Task: estimate the RPBE + dilute-defect thermodynamics result for orthorhombic Al6Re [Cmcm] (0.2 at% Re above stoichiometry) (remark: the same calculation in r2SCAN missed its lab check on diffusion in compounds; a lower path may exist; may not be converged with the cell's size).
Answer: Q_eff for Re vacancy-mediated diffusion, ∥ b, 300 °C (E_f + E_m) 6.58 eV